When Cu2ZnSiTe2Se2 (space group P1) is calculated with HSE06, the ρ is 5.471 g/cm3, the ⟨d_NN⟩ is 2.415 angstrom, the cell parameter a is 7.016 angstrom, the lattice constant b is 7.091 angstrom, the cell parameter along the c axis is 8.185 angstrom and the average distance d_avg from Te to the 4 nearest atoms is 2.582 angstrom. When the (100) surface of MnPtCu2 (space group I4/mmm) (7.4 Å film) is calculated with r2SCAN, the calculated band gap is 0.00 eV. We ran HSE06 on a hafnium-for-scandium substitution in Sc2ZrN2 (space group R-3m) (sublattice concentration 1/14) and found that its energy of substitution is 0.44 eV. We ran r2SCAN on Cu2AgInTiSe4 (space group P-42m) and found that its heat of formation is -0.56 eV atom⁻¹. We ran HSE06 on the (100) surface of Pb2SnS3 (space group Immm) (4.1 Å film) and found that its calculated E_g (direct) is 2.382 eV. When Pt2GeSi (space group Pmc21) is calculated with MACE-MPA-0 (machine-learned potential), the Voigt–Reuss–Hill shear modulus is 53.81 GPa, the VRH Young's modulus is 146.0 GPa, the VRH Poisson's ratio is 0.357, the longitudinal acoustic velocity (polycrystalline average) is 4.347 km s⁻¹, the polycrystalline transverse sound velocity is 2.052 km s⁻¹ and the elastic Debye temperature θ_D is 273.2 K. We ran r2SCAN on the (11-20) surface plane of WMo2AlN4 (space group P3m1) (thickness t = 7.4 Å) and found that its surface energy σ is 1.37 J/m2. When a neutral oxygen-site vacancy (next to 1 Ge and 2 Pd) in a sheet of Pd2GeO6 (27-atom cell, chemical potentials of the pure elements) is calculated with HSE06, the defect formation energy is 2.04 eV. When a (101)-oriented slab of BaMg (thickness ≈ 12 Å) is calculated with vdW-DF-cx, the vacuum work function is 2.62 eV. We ran r²SCAN+rVV10 on the (11-20) surface plane of VMo2CrN4 (space group P-6m2) (thickness t = 5.5 Å) and found that its electronic density of states near the Fermi level (within about 0.2 eV) is 0.604 states/eV per atom. When the (010) surface plane of Ba3SiI2 (space group Fddd) (thickness t = 3.5 Å) is calculated with PBEsol, the E_vac − E_CBM is 2.08 eV. We ran PBEsol on the (001) surface plane of Hf2Mo2C3 (space group C2/m) (thickness t = 10.4 Å) and found that its vacuum work function is 4.03 eV.